Calculated properties

* dissociation of adsorbed SiCl₂F into adsorbed SiCl₂ and F on Mo/Si-terminated tetragonal MoSi₂(110): harmonic transition-state theory on r²SCAN+rVV10//rev-vdW-DF2 (remark: the same calculation in rev-vdW-DF2 missed its lab check on barriers; no saddle was found on the path) log10 kb (s⁻¹ per site, unit coverages) at 300 °C 10.7